{"compound": "cubic InP", "space_group": "F4̄3m", "system": "substitutional oxygen on the phosphorus site, charge 0, spin 1/2, about Td symmetry, nucleus: P with 4 In at 2.56 Å, 7.23 Å from the atom with the most spin, mean of 12 alike, the higher in isotropic coupling's size of 2 such", "method": "HSE", "remark": "the isotropic part lacks core polarization", "principal ³¹P hyperfine value (smallest in size) [MHz]": 2.71, "principal ³¹P hyperfine value (middle in size) [MHz]": 3.13, "principal ³¹P hyperfine value (largest in size) [MHz]": 4.19}
{"compound": "β-Si3N4", "space_group": "P63/m", "system": "P on N's site, charge -1, spin 1/2, on the N site with 3 Si at a mean 1.74 Å, about C1 symmetry, nucleus: P with 3 Si at 2.08 to 2.18 Å, part of the defect, 2.18 Å from the atom with the most spin", "method": "HSE", "remark": "this charge is never the stable one; the isotropic part lacks core polarization", "principal ³¹P hyperfine value (smallest in size) [MHz]": 15.4, "principal ³¹P hyperfine value (middle in size) [MHz]": 15.9, "principal ³¹P hyperfine value (largest in size) [MHz]": 22.3}